Zr2Ta2CoIrSi4 [No. 21]
functional: MACE-MPA-0 (machine-learned potential)
remark: doubtful: the cell and its end members may not have kept one structure
energy of mixing from ZrTaCoSi2 and ZrTaIrSi2 in the I-4m2 structure: 0.704 meV/atom